First-principles data

- hcp-Ru STGB (11-21)[1-100] with S solute, 0.84 nm² per solute atom: r²SCAN (remark: not checked against measurements; the host has moments that may be an artifact) free-surface segregation energy from a substitutional site in bulk Ru (negative if bound) (solute left where the cleavage finds it) -4.15 eV